Simulation summary

formula & system & method & remark & isotropic hyperfine interaction with the indium-115 nucleus [MHz] & smallest-magnitude eigenvalue of the In-115 hyperfine matrix [MHz] & ¹¹⁵In A-tensor principal value (middle by absolute value) [MHz] & ¹¹⁵In hyperfine coupling tensor principal component (largest in magnitude) [MHz] \\
\hline
low-density a-InGaZnO4 (ρ = 4.75 g/cm³) & In atom (neighbours O at 2.09, 2.09, 2.14, 2.19 and 2.27 Å; nearest metal Zn at 2.90 Å; 4.08 Å from the defect) at an O vacancy holding one H (charge 0; as H on metal; the missing O was bonded to 2 In and 1 Ga; nearest metals Ga at 1.7 Å, In at 1.9 Å, Ga at 3.3 Å, In at 3.4 Å and Zn at 3.7 Å) & r²SCAN & not checked against measurements; a learned potential made the glass; this method's Ga and In couplings were 30 to 70% too small in two measured radicals; the isotropic part lacks core polarization; this form is never the stable one in HSE06 & 246 & 239 & 240 & 259 \\
a-InGaZnO (In:Ga:Zn = 1:1:2) & In atom (neighbours O at 2.12, 2.13, 2.17, 2.27 and 2.34 Å; nearest metal Ga at 3.02 Å; 2.17 Å from the defect) with the most spin in its sphere at an O vacancy (charge +1; the missing O was bonded to 2 In and 2 Zn; nearest metals Zn at 1.8 Å, In at 2.2 Å, In at 2.5 Å, Zn at 2.6 Å and Ga at 3.3 Å) & LAK on r²SCAN geometries & not checked against measurements; a learned potential made the glass; the isotropic part lacks core polarization; this form is never the stable one in HSE06 & 1192 & 1139 & 1139 & 1298 \\
amorphous In-Ga-Zn oxide (In:Ga:Zn = 1:3:6) & In atom (neighbours O at 2.07, 2.07, 2.12, 2.13 and 2.20 Å; nearest metal Zn at 3.18 Å; 5.12 Å from the defect) at an O vacancy (charge +1; the missing O was bonded to 2 Ga and 1 Zn; nearest metals Ga at 1.1 Å, Ga at 2.1 Å, Zn at 2.4 Å, Zn at 3.1 Å and Zn at 3.6 Å) & HSE06 on r²SCAN geometries & not checked against measurements; a learned potential made the glass; this method's Ga and In couplings were 30 to 70% too small in two measured radicals; the isotropic part lacks core polarization; this form is never the stable one in HSE06 & 28.2 & 26.3 & 26.8 & 31.5 \\
amorphous In-Ga-Zn oxide (In:Ga:Zn = 3:1:2) & In atom (neighbours O at 2.05, 2.06, 2.10 and 2.15 Å; nearest metal Zn at 3.22 Å; 5.03 Å from the defect) at an O vacancy (charge +1; the missing O was bonded to 2 In and 1 Ga; nearest metals In at 1.9 Å, In at 2.1 Å, Ga at 2.3 Å, In at 3.3 Å and In at 3.7 Å) & r²SCAN & not checked against measurements; a learned potential made the glass; it may ionize in a larger cell; this method's Ga and In couplings were 30 to 70% too small in two measured radicals; the isotropic part lacks core polarization; this form is never the stable one in HSE06 & 77.5 & 76.4 & 76.7 & 79.4 \\
amorphous oxide of In and Zn in the atomic ratio 1:5 & In atom (neighbours O at 2.11, 2.16, 2.17, 2.34, 2.35 and 2.43 Å; nearest metal Zn at 2.99 Å; 4.33 Å from the defect) at an O vacancy (charge +1; the missing O was bonded to 3 In; nearest metals In at 1.9 Å, In at 2.2 Å, In at 2.9 Å, Zn at 3.1 Å and Zn at 3.2 Å) & LAK on r²SCAN geometries & not checked against measurements; a learned potential made the glass; it may ionize in a larger cell; the isotropic part lacks core polarization; this form is never the stable one in HSE06 & 78.0 & 76.0 & 76.0 & 81.0 \\
amorphous oxide of In and Zn in the atomic ratio 1:2 & In atom (neighbours O at 2.13, 2.14, 2.15, 2.15, 2.27 and 2.36 Å; nearest metal Zn at 3.08 Å; 6.1 Å from the defect) at an O vacancy holding one H (charge 0; as H on metal; the missing O was bonded to 4 Zn; nearest metals Zn at 1.7 Å, Zn at 1.8 Å, Zn at 2.3 Å, Zn at 3.2 Å and Zn at 3.4 Å) & HSE06 on r²SCAN geometries & not checked against measurements; a learned potential made the glass; this method's Ga and In couplings were 30 to 70% too small in two measured radicals; the isotropic part lacks core polarization; this form is never the stable one in HSE06 & 36.1 & 35.4 & 35.6 & 37.3 \\
a-InGaZnO (In:Ga:Zn = 2:1:1) & In atom (neighbours O at 2.12, 2.16, 2.17 and 2.26 Å; nearest metal In at 3.16 Å; 1.87 Å from the defect) with the most spin in its sphere at an O vacancy (charge +1; the missing O was bonded to 2 In and 1 Ga; nearest metals In at 1.9 Å, Ga at 2.2 Å, In at 2.2 Å, Zn at 3.8 Å and In at 3.9 Å) & LAK on r²SCAN geometries & not checked against measurements; a learned potential made the glass; the isotropic part lacks core polarization; this form is never the stable one in HSE06 & 3539 & 3435 & 3440 & 3742 \\
amorphous In-Ga-Zn oxide (In:Ga:Zn = 2:3:1) & In atom (neighbours O at 2.11, 2.11, 2.14, 2.17 and 2.19 Å; nearest metal Zn at 2.88 Å; 4.65 Å from the defect) at an O vacancy (charge +1; the missing O was bonded to 2 In and 1 Ga; nearest metals In at 2.3 Å, In at 2.4 Å, Ga at 2.9 Å, In at 3.0 Å and Zn at 3.4 Å) & r²SCAN & not checked against measurements; a learned potential made the glass; it may ionize in a larger cell; this method's Ga and In couplings were 30 to 70% too small in two measured radicals; the isotropic part lacks core polarization; this form is never the stable one in HSE06 & 265 & 265 & 265 & 266 \\
amorphous oxide of In and Ga in the atomic ratio 1:5 & In atom (neighbours O at 2.08, 2.09, 2.10, 2.31, 2.44 and 2.61 Å; nearest metal Ga at 3.11 Å; 6.82 Å from the defect) at an O vacancy holding one H (charge 0; as H on metal; the missing O was bonded to 3 Ga; nearest metals Ga at 1.6 Å, Ga at 1.9 Å, Ga at 2.3 Å, Ga at 3.4 Å and Ga at 3.6 Å) & LAK on r²SCAN geometries & not checked against measurements; a learned potential made the glass; the isotropic part lacks core polarization; this form is never the stable one in HSE06 & 53.0 & 51.3 & 51.6 & 56.2 \\
amorphous In-Ga-Zn oxide (In:Ga:Zn = 1:3:2) & In atom (neighbours O at 2.04, 2.10, 2.14, 2.15 and 2.23 Å; nearest metal Ga at 3.01 Å; 4.62 Å from the defect) at an O vacancy (charge +1; the missing O was bonded to 1 In and 2 Ga; nearest metals Ga at 1.8 Å, Ga at 1.8 Å, In at 2.5 Å, Ga at 3.0 Å and Zn at 3.2 Å) & HSE06 on r²SCAN geometries & not checked against measurements; a learned potential made the glass; this method's Ga and In couplings were 30 to 70% too small in two measured radicals; the isotropic part lacks core polarization; this form is never the stable one in HSE06 & 31.9 & 30.6 & 30.8 & 34.4 \\
amorphous oxide of In and Zn in the atomic ratio 2:1 & In atom (neighbours O at 2.09, 2.10, 2.17, 2.22, 2.23 and 2.62 Å; nearest metal Zn at 2.97 Å; 5.44 Å from the defect) at an O vacancy (charge +1; the missing O was bonded to 2 In and 2 Zn; nearest metals In at 1.8 Å, Zn at 2.3 Å, Zn at 2.6 Å, In at 2.6 Å and Zn at 3.3 Å) & LAK on r²SCAN geometries & not checked against measurements; a learned potential made the glass; it may ionize in a larger cell; the isotropic part lacks core polarization; this form is never the stable one in HSE06 & 54.7 & 53.6 & 53.7 & 56.8 \\
amorphous oxide of In and Ga in the atomic ratio 1:1 & In atom (neighbours O at 2.07, 2.13, 2.13 and 2.18 Å; nearest metal Ga at 2.95 Å; 1.92 Å from the defect) at an O vacancy (charge +1; the missing O was bonded to 2 In and 1 Ga; nearest metals Ga at 1.7 Å, In at 1.9 Å, In at 2.7 Å, Ga at 3.1 Å and Ga at 3.2 Å) & LAK on r²SCAN geometries & not checked against measurements; a learned potential made the glass; the isotropic part lacks core polarization; this form is never the stable one in HSE06 & 1232 & 1173 & 1173 & 1351 \\